| crystal | symmetry | case | theory | remark | mean density of states in a window of roughly ±0.4 eV centred on EF [states/eV per atom] |
|---|---|---|---|---|---|
| La3P2S | P-3m1 | neutral lanthanum vacancy (VLa) (next to 3 P and 3 S), calculated in a cell of 54 atoms | DFT-HSE06 | doubtful | 0.189 |
| PtIn2 | Fm-3m | gallium incorporated on the indium sublattice (GaIn), 2.5% Ga doping | N12 | - | 0.391 |
| TaRuPd2 | P4/mmm | - | r2SCAN+SOC | - | 0.637 |
| LaYGa2Al2 | P-3m1 | neutral La interstitial, 24-atom cell | HSEsol | - | 0.327 |
| Ni7Sn8 | P2/m | neutral nickel-on-tin antisite defect (NiSn) (next to 7 Ni), calculated in a cell of 30 atoms | DFT (LDA) | - | 0.582 |
| GeSiC | Cm | neutral silicon vacancy (VSi) (next to 2 C), calculated in a cell of 36 atoms | DFT-PBEsol | - | 0.167 |
| La3Ir8In | R3m | Ge substituting for In, 1 in 4 | DFT-HSE06 | - | 0.621 |
| ScHf5N6 | C2/m | - | r2SCAN+SOC | - | 0.287 |
| Y6In2C | Fm-3m | phosphorus incorporated on the carbon sublattice (PC), 1 of 4 replaced | MS1 | - | 0.695 |
| Mg6IrZn | I4/mmm | platinum incorporated on the iridium sublattice (PtIr), 20% Pt doping | DFT-HSE06 | - | 0.259 |
| Cu3SbSe4 | Pmn21 | neutral copper vacancy (VCu) (site 2 of 2), calculated in a cell of 32 atoms | DFT-PBEsol | - | 0.397 |
| BaTeSe2 | P4mm | K substituting for Ba, 1 in 8 | DFT-r2SCAN | - | 0.251 |